Calculated properties

We ran DFT-HSE06 on Mg₃S₂Te [P-3m1, no. 164] ([11-20] axis strained uniaxially by -3%) and found that its lattice constant a is 3.841 Å, its length of lattice vector c is 19.00 Å, its density is 3.692 g/cm^3, its mean nearest-neighbour distance is 2.672 Å, its shortest bond length from Mg to its first coordination sphere is 2.616 Å and its distance from Mg to its farthest first-shell neighbor is 2.870 Å. When PdIn₂Br₄Cl₂ [I4/mmm, no. 139] ([001] axis strained uniaxially by -1%) is calculated with DFT-r2SCAN, the lattice constant a is 7.232 Å, the length of lattice vector c is 9.819 Å, the density is 4.699 g/cm^3, the mean nearest-neighbour distance is 2.667 Å, the shortest bond length from Cl to its first coordination sphere is 2.326 Å and the distance from Cl to its farthest first-shell neighbor is 2.326 Å. When BaRhRuSn₂ [P4/nmm, no. 129] is calculated with SevenNet-l3i5 (machine-learned potential), the cell volume per atom is 23.7 Å^3/atom. We ran DFT (LDA) on IrCo₂NiGa₄ [R-3m, no. 166] (remark: doubtful: it includes the strain energy of another functional's geometry) and found that its formation energy from the elements is -0.35 eV/atom.